DFT results

[LDA+U] trigonal MnSeF [#156]: magnetic moment per atom = 1.36 μ_B/atom
[DFT (PBEsol)] tetragonal MgNbCo₂(110) slab [#123], 4.3 Å film: magnetic moment per atom = 0.00 μ_B/atom